First-principles data

r2SCAN+rVV10 predicts that the reaction [C2H5O]* + Hf(NEtMe)4 → NEtMe* + [C2H5O]Hf(NEtMe)3 (Hf(NEtMe)4 = tetrakis(ethylmethylamido)hafnium) at a full inhibitor layer of ethanol (bound by EtOH → C2H5O* + ½ H2; 5.7 per nm²) on bare Ru(0001) surface (supercell area of 1.57 nm²) (remark: not checked against measurements; the separated products may be too high) has a net reaction energy with reactants and products at infinite separation of 0.43 eV.
r2SCAN+rVV10 predicts that the reaction O-H* + EtI → O-C2H5* + HI (EtI = iodoethane) on amorphous SiO2 with 4.1 OH per 100 Å² of surface (supercell area of 1.45 nm²) (remark: not checked against measurements; one patch of a glass that a learned potential made; the slab has a lower form) has a reaction energy from the separated reactants to the adsorbed products of -0.17 eV, a net reaction energy with reactants and products at infinite separation of 0.35 eV and a by-product desorption energy of 0.52 eV.
optB88-vdW//rev-vdW-DF2 gives the reaction COH* → CO* + H* on Ir(211) (remark: not checked against measurements) a reaction energy relative to isolated adsorbed species, without coadsorbate interactions of -1.18 eV.
r2SCAN+rVV10 predicts that the reaction Mo(NtBu)2(NMe2)2 → Mo(NtBu)(NMe2)2* + NtBu* (Mo(NtBu)2(NMe2)2 = bis(tert-butylimido)bis(dimethylamido)molybdenum) at a full inhibitor layer of bis(dimethylamino)dimethylsilane (bound by SiMe2(NMe2)2 → SiC6H17N2* + ½ H2; 2.0 per nm²), less one molecule per cell, on bare Mo(110) surface (supercell area of 1.54 nm²) (remark: not checked against measurements; the inhibitors move aside, over an unknown barrier) has a reaction energy from the separated reactants to the adsorbed products of -2.16 eV.
r2SCAN+rVV10 predicts that the etch step *WOCl + *Cl → WOCl2(g) (the W is an adatom, and takes Cl from the terrace) on W(110) whose terrace holds 0.9 Cl atoms per nm² (cell area 1.13 nm²) (remark: not checked against measurements; the open-shell product is less sure) has a ΔE_rxn including desorption of the products of 6.39 eV, an E_des of the gaseous product of 5.29 eV and a desorption energy of the gaseous product from its lowest adsorbed form found of 5.47 eV.